Computed values

K3Ni(CN)3 (space group P63/m) by DFT (r2SCAN) -> volume 22 A^3/atom
indium triiodide (space group No. 148) by hybrid DFT (HSE06) -> calculated smallest direct gap 2.62 eV
NaAuTe (space group No. 67) by r²SCAN, of the electrons alone, at long wavelengths -> refractive index 2.512, birefringence Δn 1.050
CaIn7Sn (space group Fmm2), wavelength: 633, thickness: 10 by PBEsol, for the best-conducting or the mean polarisation -> energy of the first plasmon for the polarisation of highest conductivity or averaged over polarisations 11.26 eV